Simulation summary

Calculations on Ca on Zn's site in ZnInGaO4 (space group R3m) (ordered model, neutral, 1e20 defects/cm³, averaged over directions) with r2SCAN + T-matrix and Boltzmann transport (remark: this method missed its lab check; the real, disordered material conducts heat much less well) yield a LTC at 300 K with the defect modelled solely by its mass difference ΔM of 24.1 W/mK and a lattice thermal conductivity at 300 K with defect scattering from force-constant changes only of 21.6 W/mK.
Calculations on carbon at an interstitial site (C_i) in quartz (silicon dioxide) (space group P3_221) (charge 0, atom: C with 1 O at 1.24 Å and 2 Si at 1.87 Å, part of the defect) with r2SCAN ΔSCF (remark: such values missed their lab check) yield a C 1s BE shift referenced to the carbon-on-silicon defect with charge 0 of -6.09 eV, an initial-state term of ΔEB(C 1s) (reference: C on the Si site, defect charge 0) of -5.50 eV and a final-state component of the C 1s CLS (vs. C_Si with q = 0) of -0.59 eV.